First-principles data

## calcium indium tin oxide CaIn₂SnO₆ [R3]
SevenNet-l3i5 (machine-learned potential) results
heat of formation: -1.89 eV per atom

## intermetallic La₄Zn₃Ga [R3̄m]
vdW-DF3-opt2 results
heat of formation: -0.40 eV per atom

## Zr₆CB₅ [P4/mmm]
DFT (PBEsol) results
heat of formation: -0.49 eV per atom

## titanium platinum lead silicide Ti₄Pt₄PbSi₃ [I4̄2m]
r2SCAN meta-GGA results
heat of formation: -0.93 eV per atom

## intermetallic CrMo₂Pd₆Zn₃ [Cmmm]
DFT (PBEsol) results
remark: not the ground state
heat of formation: -0.25 eV per atom

## intermetallic ZrAgZn [P6̄m2]
r2SCAN-L results
heat of formation: -0.14 eV per atom

## intermetallic ZrNbVW [F4̄3m]
HSE06 hybrid DFT results
heat of formation: 0.18 eV per atom

## Al7Sb [P-6m2]
r2SCAN+SOC results
heat of formation: 0.19 eV per atom

## CaLaS₂F [P4/nmm]
vdW-DF-cx results
heat of formation: -2.89 eV per atom

## cesium lithium selenide CsLiSe [P4/nmm]
PET-OMAD-S (machine-learned potential) results
heat of formation: -1.22 eV per atom

## intermetallic Sr₂RhZn [Amm2]
HSE06 hybrid DFT results
remark: doubtful: it includes the strain energy of another functional's geometry
heat of formation: -0.32 eV per atom

## Ca2AlVO6 [Fm-3m]
RPA@r2SCAN results
remark: doubtful: it includes the strain energy of another functional's geometry
heat of formation: -3.04 eV per atom

## barium lanthanum tantalum oxide Ba₂LaTaO₆ [C2/m]
DFT (PBEsol) results
heat of formation: -3.21 eV per atom

## Ag₄SiGeSeS₅ [Cm]
SevenNet-l3i5 (machine-learned potential) results
heat of formation: -0.28 eV per atom

## MgHg₂SSe₂ [Cmc2₁]
rev-vdW-DF2 results
remark: doubtful: it includes the strain energy of another functional's geometry
heat of formation: -0.54 eV per atom

## AlBiO4 [Cmcm]
r2SCAN meta-GGA results
heat of formation: -1.72 eV per atom